Calculated properties

Calculations on orthorhombic Al₃In₂As₄Sb [Imm2] with PET-OMat-S+D3(BJ) (machine-learned potential) yield a formation energy from the elements of -0.23 eV/atom.
Calculations on triclinic Al₂Ga₃InP₃Sb₂As [P1] with DFT (r2SCAN) yield a formation energy from the elements of -0.37 eV/atom.
With hybrid DFT (HSE06), we obtain for monoclinic Nb₂Ti₅ [C2/c] (remark: doubtful: it includes the strain energy of another functional's geometry) a formation energy from the elements of 0.08 eV/atom.
Calculations on monoclinic ordered In₀.₂₅Ga₀.₇₅Se [P2/m] with PBEsol+D3(BJ) (remark: doubtful: it includes the strain energy of another functional's geometry) yield a formation energy from the elements of -0.49 eV/atom.
Calculations on tetragonal CuAuTiHf [P4mm] with AM05 (remark: doubtful: it includes the strain energy of another functional's geometry) yield a formation energy from the elements of -0.33 eV/atom.
Calculations on monoclinic Zn₆CuRuSr₂ [C2/m] with MS-B86bl (remark: doubtful: it includes the strain energy of another functional's geometry) yield a formation energy from the elements of -0.12 eV/atom.
With DFT (r2SCAN), we obtain for tetragonal InAg₅Sr [I4̄m2] a formation energy from the elements of -0.20 eV/atom.
Calculations on hexagonal Bi₂In₂Ca [P6₃/mmc] with DFT (PBEsol) yield a formation energy from the elements of -0.30 eV/atom.
With DFT (PBEsol), we obtain for tetragonal Co₂CaSiGe [I4mm] a formation energy from the elements of -0.60 eV/atom.
With N12, we obtain for ScInCr2O8 [P-3m1] (remark: doubtful: it includes the strain energy of another functional's geometry) a formation energy from the elements of -1.94 eV/atom.
With DFT (PBEsol), we obtain for hexagonal Sn₈Ru [P6̄2m] a formation energy from the elements of -0.07 eV/atom.
With hybrid DFT (HSE06), we obtain for tetragonal SnAg₄Se₅ [I4/m] (remark: doubtful: it includes the strain energy of another functional's geometry) a formation energy from the elements of -0.14 eV/atom.